Simulation summary

compound & case & functional & remark & segregation energy from a substitutional site in bulk Ru (negative if bound) [eV] \\
\hline
Ti at the (10-11)[1-210] symmetric tilt grain boundary in hcp Ru & substituting on the most compressed Ru site, one solute atom per 0.66 nm² & DFT-r2SCAN & this method missed its lab check & -0.04 \\